First-principles data

At the r2SCAN+SOC level, a neutral palladium vacancy defect (11-fold site) in hexagonal Pd₅AgSn₃ in P6₃/mcm, No. 193 (36 atoms per supercell, pure elements as reference) (remark: doubtful: it includes the strain energy of another functional's geometry) shows a formation energy of 0.75 eV.
According to DFT-HSE06, tetragonal W₅RuPt₄ in P4/mmm, No. 123 has a density of states within about 0.2 eV of the Fermi level of 0.479 states/eV per atom.
At the DFT-PBEsol level, a (112̄0)-oriented trigonal YScPd₂Ga₂ surface in P3̄m1, No. 164 (8.8-Å-thick slab) shows a work function of 4.15 eV.
At the DFT-r2SCAN level, a (110)-oriented triclinic Y₃CuO₆ surface in P1̄, No. 2 (5.8-Å-thick slab) shows an ionization potential of 5.85 eV.
At the DFT-r2SCAN level, a neutral tungsten vacancy defect (site 1 of 3) in triclinic W₃MoS₃Te₅ in P1, No. 1 (24 atoms per supercell, pure elements as reference) (remark: doubtful: it includes the strain energy of another functional's geometry) shows a formation energy of 2.90 eV.
At the r2SCAN-L level, rhombohedral BeCd₃Te₃Se in R3m, No. 160 shows a formation energy of -0.53 eV per atom.
According to DFT-r2SCAN, monoclinic Ba₂SrCaS₄ in P2/m, No. 10 (remark: doubtful) has a mean electron effective mass of 0.45 electron masses.
According to DFT-HSE06, a (100)-oriented orthorhombic InGa₄P₄Sb surface in Imm2, No. 44 (7.9-Å-thick slab) has a mean distance to the nearest neighbour of 2.392 Å, a distance between the film's outermost nuclei of 7.193 Å and a shortest distance between two atoms of 2.326 Å.